Computed values

compound	symmetry	case	method	remark	result
tetragonal Al2LaSi2	No. 139	-	r2SCAN	-	density of electronic states g(E) within roughly 0.4 eV on either side of the Fermi level 0.472 states/eV per atom
tetragonal FeMnSr2O6	No. 123	neutral oxygen-site vacancy (next to 1 Fe and 1 Mn), 40-atom supercell	PBEsol	-	density of electronic states g(E) within roughly 0.4 eV on either side of the Fermi level 0.277 states/eV per atom; degree of spin polarisation around EF -1.75 %; net spin magnetisation per cell 26.92 Bohr magnetons; largest single-site spin moment (m_max) 2.879 Bohr magnetons
hexagonal Mo2WTaSe8	No. 187	-	LAK	-	density of electronic states g(E) within roughly 0.4 eV on either side of the Fermi level 0.193 states/eV per atom
LaCuNiGe2	Cmme	Al substituting for Ge (5-fold site), 1 in 12	HSE06	-	density of electronic states g(E) within roughly 0.4 eV on either side of the Fermi level 0.328 states/eV per atom
cubic BiTa3Cs4O12	No. 229	-	OFR2	-	density of electronic states g(E) within roughly 0.4 eV on either side of the Fermi level 0.561 states/eV per atom
Ca2Pd3Al4Ge	P-4m2	Sr substituting for Ca, 1 in 8	LDA	-	density of electronic states g(E) within roughly 0.4 eV on either side of the Fermi level 0.468 states/eV per atom
monoclinic ordered Ba0.125Ca0.875Pb2	No. 6	-	HSE06	-	density of electronic states g(E) within roughly 0.4 eV on either side of the Fermi level 0.374 states/eV per atom
BaRhCu2	R3m	neutral Rh-on-Cu antisite (site 2 of 2), 32-atom cell	PBEsol	doubtful: the average over energy may be far from the value at the Fermi level itself, and can even change the other way	density of electronic states g(E) within roughly 0.4 eV on either side of the Fermi level 0.601 states/eV per atom
ZrNbSi	Pnma	-	r2SCAN	-	density of electronic states g(E) within roughly 0.4 eV on either side of the Fermi level 0.546 states/eV per atom
ScZrIn	P63/mmc	Pb substituting for In, 1 in 12	HSEsol	doubtful: the cells may differ in a second way, such as a distortion that only some of them made, so their differences needn't come from the stated change	density of electronic states g(E) within roughly 0.4 eV on either side of the Fermi level 0.782 states/eV per atom
orthorhombic SnPt5	No. 65	neutral platinum-site vacancy (site 2 of 3), 36-atom supercell	TM	-	density of electronic states g(E) within roughly 0.4 eV on either side of the Fermi level 0.762 states/eV per atom
trigonal PdScSi	No. 157	tantalum substituting for scandium, 1/9 substitution	HSE03	-	density of electronic states g(E) within roughly 0.4 eV on either side of the Fermi level 0.409 states/eV per atom